Simulation summary

[r2SCAN] interstitial oxygen near the SiO2/Si(111) heterointerface, d = 0.7 Å into Si from interface 2, 2-fold Si coordination for q = 0, 2-fold for q = -2 (remark: one site in one model; shallow levels aren't counted; the defect moves or rebonds away from this site): stable charge across the gap of Si = 0.00 e